Simulation summary

With PBEsol, we obtain for a (10-10) surface slab of GaMn3 (about 9 Å thick, with aluminum in place of the outermost gallium) (remark: doubtful) an average nearest-neighbor distance of 2.417 Å, an out-of-plane distance between the outermost atoms of 7.725 Å and a substituent–host NN distance in the slab of 2.537 Å.

Calculations on the Sn4CuAu2 (110) surface (space group C2/m) (7.7 Å thick film) with r2SCAN yield an average nearest-neighbor distance of 2.680 Å, a distance between the top and bottom atomic planes of the slab of 6.050 Å and a min. internuclear distance of 2.613 Å.

Calculations on a sheet of RuI3 (space group R-3) (2 layers) with r2SCAN+rVV10 yield an average nearest-neighbor distance of 2.662 Å, an out-of-plane distance between the outermost atoms of 9.149 Å and a mean interlayer distance of 6.104 Å.

With r2SCAN, we obtain for the Zn3Ru (100) surface (space group I4/mmm) (9.3 Å thick film) an average nearest-neighbor distance of 2.563 Å, a distance between the top and bottom atomic planes of the slab of 8.015 Å and a min. internuclear distance of 2.493 Å.

With r2SCAN, we obtain for the Ag3RuSc4 (110) surface (space group P4/mmm) (6.9 Å thick film) an average nearest-neighbor distance of 2.797 Å, a distance between the top and bottom atomic planes of the slab of 4.748 Å and a min. internuclear distance of 2.601 Å.

Calculations on the GaNi2Zr2Sb (110) surface (space group I-42d) (4.2 Å thick film) with r2SCAN yield an average nearest-neighbor distance of 2.431 Å, a distance between the top and bottom atomic planes of the slab of 2.572 Å and a min. internuclear distance of 2.369 Å.

With r2SCAN, we obtain for the (100) surface of NiCu3 (space group I4/mmm) (3.6 Å film) an average nearest-neighbor distance of 2.412 Å, a distance between the top and bottom atomic planes of the slab of 2.207 Å and a min. internuclear distance of 2.396 Å.

With r2SCAN, we obtain for the (001) surface of MgGaAs (space group C2) (15.0 Å film) an average nearest-neighbor distance of 2.560 Å, a distance between the top and bottom atomic planes of the slab of 12.09 Å and a min. internuclear distance of 2.518 Å.

With r2SCAN, we obtain for the RhTi2S4 (001) surface (space group C2/m) (10.4 Å thick film) an average nearest-neighbor distance of 2.323 Å, a distance between the top and bottom atomic planes of the slab of 9.910 Å and a min. internuclear distance of 2.203 Å.

Calculations on the MnP-type PtGe (110) surface (space group Pnma) (7.8 Å thick film) with r2SCAN yield an average nearest-neighbor distance of 2.457 Å, a distance between the top and bottom atomic planes of the slab of 7.186 Å and a min. internuclear distance of 2.396 Å.

With r2SCAN, we obtain for the IrV11 (001) surface (space group Immm) (6.2 Å thick film) an average nearest-neighbor distance of 2.529 Å, a distance between the top and bottom atomic planes of the slab of 4.153 Å and a min. internuclear distance of 2.484 Å.

Calculations on the IrTiP (10-10) surface (space group P-62m) (16.1 Å thick film) with r2SCAN yield an average nearest-neighbor distance of 2.407 Å, a distance between the top and bottom atomic planes of the slab of 14.86 Å and a min. internuclear distance of 2.313 Å.

With r2SCAN, we obtain for the ZnCu2IrSc4 (10-10) surface (space group R-3m) (6.6 Å thick film) an average nearest-neighbor distance of 2.663 Å, a distance between the top and bottom atomic planes of the slab of 5.357 Å and a min. internuclear distance of 2.526 Å.

Calculations on a (110) surface slab of GaCoSc2 (about 9 Å thick, with aluminum in place of the outermost gallium) with PBEsol yield an average nearest-neighbor distance of 2.533 Å, an out-of-plane distance between the outermost atoms of 7.294 Å and a substituent–host NN distance in the slab of 2.754 Å.

With r2SCAN, we obtain for the In4Au3Sb2 (010) surface (space group Immm) (4.7 Å thick film) an average nearest-neighbor distance of 2.788 Å, a distance between the top and bottom atomic planes of the slab of 4.369 Å and a min. internuclear distance of 2.714 Å.

Calculations on the Cu2Mg5Ca (010) surface (space group Immm) (8.2 Å thick film) with r2SCAN yield an average nearest-neighbor distance of 2.727 Å, a distance between the top and bottom atomic planes of the slab of 7.078 Å and a min. internuclear distance of 2.638 Å.

Calculations on a freestanding sheet of 2H-VS2 (1-layer) with rev-vdW-DF2 yield an average nearest-neighbor distance of 2.353 Å, an out-of-plane distance between the outermost atoms of 2.977 Å and a lattice constant a of 3.156 Å.

With r2SCAN, we obtain for the Ni4TiMg3 (110) surface (space group P4/mmm) (4.2 Å thick film) an average nearest-neighbor distance of 2.432 Å, a distance between the top and bottom atomic planes of the slab of 3.269 Å and a min. internuclear distance of 2.313 Å.

With PBEsol, we obtain for the Cu3YP2 (001) surface (space group C2/m) (12.7 Å thick film) an average nearest-neighbor distance of 2.399 Å, a distance between the top and bottom atomic planes of the slab of 11.18 Å and a min. internuclear distance of 2.246 Å.

With r2SCAN, we obtain for the IrTiSc (001) surface (space group Pnma) (7.7 Å thick film) an average nearest-neighbor distance of 2.520 Å, a distance between the top and bottom atomic planes of the slab of 6.529 Å and a min. internuclear distance of 2.473 Å.

Calculations on the MgC2 (100) surface (space group P42/mnm) (11.8 Å thick film) with HSE06 yield an average nearest-neighbor distance of 1.553 Å, a distance between the top and bottom atomic planes of the slab of 10.68 Å and a min. internuclear distance of 1.243 Å.

Calculations on the (110) surface of CaZrIr2 (space group P4/mmm) (4.5 Å film) with r2SCAN yield an average nearest-neighbor distance of 2.729 Å, a distance between the top and bottom atomic planes of the slab of 2.724 Å and a min. internuclear distance of 2.609 Å.

Calculations on a freestanding sheet of TaTe2 (space group P-6m2) (1-layer) with r2SCAN+D3(BJ) yield an average nearest-neighbor distance of 2.797 Å, an out-of-plane distance between the outermost atoms of 3.622 Å and a lattice constant a of 3.693 Å.

Calculations on the Ba2NF (10-10) surface (space group R-3m) (3.4 Å thick film) with r2SCAN yield an average nearest-neighbor distance of 2.413 Å, a distance between the top and bottom atomic planes of the slab of 2.945 Å and a min. internuclear distance of 2.189 Å.